With r2SCAN (on a learned potential's structures, which DFT didn't relax again where its forces were small, with any size correction from that potential's own relaxations), we obtain for Sm6NpO12 in R-3 (ion: Ag, by: interstitial, directions: 1) a migration barrier for interstitial Ag along the easiest path of 1.98 eV.